Computed values

With PBEsol, we obtain for the band of the Si-O stretch of O bonded to Hf and Si (mixed with the Hf-O stretch of O bonded to Hf and Si; one mode per cell) at the reacting site after the step O-HfCl3* + H2 → O-HfHCl2* + HCl (earlier: HfCl4 binds at O-H and loses Cl as HCl) on α-cristobalite SiO2(101) with 4.9 single silanols per nm² (1.6 nm² cell) (remark: not checked against measurements; the product may have lower forms) an IR intensity per cell with the field normal to the surface of 290 km/mol.